DFT results

CdHgZnS₃ (112̄0) surface [P3m1, trigonal], d_slab = 6.0 Å by DFT (PBEsol) => CBM depth below vacuum 4.26 eV
L12-ordered CoPd₃ by DFT (PBEsol) => average DOS within approximately ±0.4 eV of the Fermi level 1.485 states/eV per atom, near-EF spin polarization -61.03 %, largest on-site spin moment 2.098 Bohr magnetons; vs measured: CoPd3 (phase not stated): ordered moment 1.92 μB (for Co, neutron diffraction)